First-principles data

Task: estimate the HSEsol result for NbGa (Cmcm) (-1% biaxial strain in the (010) plane).
Answer: mean Fermi velocity 5.020 10⁵ m/s, energy relative to the unstrained cell 3.597 meV/atom and mean in-plane stress, positive in tension -3.669 GPa

Q: What does r2SCAN+SOC give for Au2SbTe (P-6m2) (remark: doubtful)?
A: The mean Fermi velocity is 8.570 10⁵ m/s.

Q: What does HSE06 hybrid DFT give for AlPt (P4/mmm) (remark: doubtful)?
A: The mean Fermi velocity is 11.44 10⁵ m/s.

Task: estimate the DFT-LDA result for NbCu (Cmcm) (remark: doubtful).
Answer: mean Fermi velocity 4.108 10⁵ m/s

Task: estimate the MS-B86bl result for WTa (Fd-3m) (on the lattice of WMo) (remark: doubtful).
Answer: mean Fermi velocity 7.569 10⁵ m/s

Q: What does DFT (PBEsol) give for ScZrRuAu (P4mm) (remark: doubtful)?
A: The mean Fermi velocity is 3.755 10⁵ m/s.

Q: What does WC give for MgZr2Ti (P4/mmm) (remark: doubtful)?
A: The mean Fermi velocity is 2.823 10⁵ m/s.

Task: estimate the DFT (PBEsol) result for TaNbMo2 (Fm-3m).
Answer: mean Fermi velocity 7.654 10⁵ m/s, shear modulus (Hill average) 87.54 GPa, Young's modulus (Hill average) 234.3 GPa, Drude plasma energy (mean over directions) 8.258 eV, resistivity times mean free path, ρλ (mean over directions) 6.490 10⁻¹⁶ Ω m² and energy relative to the P4/mmm structure 1.61 meV/atom